First-principles data

Formula, Theory, Energy above the hull (EAH) [meV/atom], Atomisation energy per atom [eV atom⁻¹], ρ [g/cm³]
alpha-Li3Sc2(PO4)3, r²SCAN, 19, 5.77, 2.74